Computed values

Q: What does r²SCAN ΔSCF on r²SCAN+rVV10 geometries give for a surface Mo atom (bonded to 10 Mo, and to Hf of the adsorbate; 0.1 Å above the adsorbate-free surface's top heavy atom) beside intact adsorbed HfCp2Me2 on clean Mo(110) (adsorption density 0.89 nm⁻²) (remark: its lab check passed, but had no case like this; partly dissociated, with a bond stretched by over 18%; at best metastable, as a reacted form is lower)?
A: The Mo 3d5/2 core-level binding energy relative to EF (calibrated against one experimental peak) is 227.76 eV, the Mo 3d5/2 CLS relative to the substrate component is -0.13 eV, the Mo 3d5/2 BE shift from the substrate line (initial-state part only) is 0.00 eV and the final-state term of ΔEB(Mo 3d5/2) relative to the substrate peak is -0.13 eV.